Calculated properties

Ag₉Pt [P4/mmm, #123] was studied in DFT-HSE06, where its density of states within about 0.2 eV of the Fermi level equals 0.256 states/eV per atom.

Ga₂Sc [Cmcm, #63] was studied in optB86b-vdW, where its density of states within about 0.2 eV of the Fermi level equals 0.567 states/eV per atom.

ordered GaP₀.₂Sb₀.₈ [R3m, #160] (lattice fixed to that of In₅PSb₄) was studied in r²SCAN+SOC, where its density of states within about 0.2 eV of the Fermi level equals 0.047 states/eV per atom.

Within HSE06+D3(BJ), Re3S2SeTe3 [Cm] (at 6 GPa) is found to have a density of states within about 0.2 eV of the Fermi level of 0.326 states/eV per atom.

Within DFT-r2SCAN, PtRhW [I4mm, #107] is found to have a density of states within about 0.2 eV of the Fermi level of 0.699 states/eV per atom, a mean Fermi velocity of 5.358 10⁵ m/s, a Drude plasma energy (mean over directions) of 6.628 eV, a Drude plasma energy (in the basal plane) of 7.696 eV, a resistivity times mean free path, ρλ (mean over directions) of 7.022 10⁻¹⁶ Ω m² and a resistivity times mean free path, ρλ (in the basal plane) of 5.380 10⁻¹⁶ Ω m².

Within rVV10, Al₂Co₃Sc [P4/mmm, #123] is found to have a density of states within about 0.2 eV of the Fermi level of 0.509 states/eV per atom.

PdSn [Cmcm, #63] was studied in DFT-r2SCAN, where its density of states within about 0.2 eV of the Fermi level equals 0.362 states/eV per atom and its mean Fermi velocity equals 8.100 10⁵ m/s.

GePtSi [F4̄3m, #216] was studied in DFT-r2SCAN, where its density of states within about 0.2 eV of the Fermi level equals 0.369 states/eV per atom, its mean Fermi velocity equals 9.674 10⁵ m/s, its Drude plasma energy (mean over directions) equals 7.539 eV and its resistivity times mean free path, ρλ (mean over directions) equals 8.931 10⁻¹⁶ Ω m².

TiPdAu [I4mm] (-1.5% biaxial strain in the (110) plane) was studied in vdW-DF-cx, where its density of states within about 0.2 eV of the Fermi level equals 0.500 states/eV per atom, its mean Fermi velocity equals 3.770 10⁵ m/s, its energy relative to the unstrained cell equals 9.011 meV/atom and its mean in-plane stress, positive in tension equals -6.470 GPa.

Within DFT-PBEsol, MoNi [P4/mmm, #123] (lattice fixed to that of MoIr) is found to have a density of states within about 0.2 eV of the Fermi level of 1.275 states/eV per atom, a mean Fermi velocity of 3.337 10⁵ m/s, a largest spin moment on one atom of 0.000 μB, a Drude plasma energy (mean over directions) of 5.988 eV, a Drude plasma energy (in the basal plane) of 6.392 eV and a Drude plasma energy (along c) of 5.083 eV.

Ca₂Co₂Mg [Immm, #71] was studied in DFT-PBEsol, where its density of states within about 0.2 eV of the Fermi level equals 0.750 states/eV per atom, its spin polarisation near the Fermi level equals -32.32 %, its shear modulus (Hill average) equals 22.20 GPa, its Young's modulus (Hill average) equals 58.81 GPa, its largest spin moment on one atom equals 0.939 μB and its Poisson's ratio (Hill average) equals 0.324.

Within DFT-HSE06, Ag₂Cu [I4/mmm, #139] is found to have a density of states within about 0.2 eV of the Fermi level of 0.226 states/eV per atom and a mean Fermi velocity of 12.78 10⁵ m/s.

Within DFT-PBEsol, Al₃Au₄Sn [Im3̄m, #229] is found to have a density of states within about 0.2 eV of the Fermi level of 0.412 states/eV per atom.

Within MGGAC, GaMn₂Ti [Fm3̄m, #225] (+2.4% biaxial (001) strain at constant perpendicular cell length) (remark: doubtful) is found to have a density of states within about 0.2 eV of the Fermi level of 0.691 states/eV per atom, a mean Fermi velocity of 4.193 10⁵ m/s, a spin polarisation near the Fermi level of -35.36 % and a largest spin moment on one atom of 3.523 μB.

RhSbV [F4̄3m, #216] (pressure: 2.5 GPa) was studied in DFT (LDA), where its density of states within about 0.2 eV of the Fermi level equals 0.883 states/eV per atom, its mean Fermi velocity equals 1.768 10⁵ m/s, its spin polarisation near the Fermi level equals 97.46 % and its largest spin moment on one atom equals 1.017 μB.

Au₅Sc [F4̄3m, #216] was studied in SCAN, where its density of states within about 0.2 eV of the Fermi level equals 0.512 states/eV per atom.

CSi₃ [P6̄m2, #187] was studied in DFT-r2SCAN, where its density of states within about 0.2 eV of the Fermi level equals 0.130 states/eV per atom.

Within WC, AlSc₂Zn [P4/mmm, #123] is found to have a density of states within about 0.2 eV of the Fermi level of 0.643 states/eV per atom and a mean Fermi velocity of 3.402 10⁵ m/s.

KSrMgIn [F-43m] was studied in DFT-r2SCAN, where its density of states within about 0.2 eV of the Fermi level equals 0.884 states/eV per atom, its mean Fermi velocity equals 4.932 10⁵ m/s, its Drude plasma energy (mean over directions) equals 4.252 eV and its resistivity times mean free path, ρλ (mean over directions) equals 15.66 10⁻¹⁶ Ω m².

Within DFT (LDA), AsBaHHg [P4/nmm, #129] is found to have a density of states within about 0.2 eV of the Fermi level of 0.139 states/eV per atom.

Ag2ZnIn [R3m] was studied in DFT-r2SCAN, where its density of states within about 0.2 eV of the Fermi level equals 0.312 states/eV per atom, its mean Fermi velocity equals 11.34 10⁵ m/s, its Drude plasma energy (mean over directions) equals 7.646 eV, its Drude plasma energy (in the basal plane) equals 7.936 eV, its Drude plasma energy (along c) equals 7.031 eV and its resistivity times mean free path, ρλ (mean over directions) equals 10.49 10⁻¹⁶ Ω m².

Te₆TiZr₂ [R3̄, #148] was studied in DFT-r2SCAN, where its density of states within about 0.2 eV of the Fermi level equals 0.330 states/eV per atom.

Within rVV10, HfZrSnC [P63mc] is found to have a density of states within about 0.2 eV of the Fermi level of 0.413 states/eV per atom.

Within DFT-r2SCAN, SiTi₅ [Cmmm, #65] is found to have a density of states within about 0.2 eV of the Fermi level of 1.005 states/eV per atom.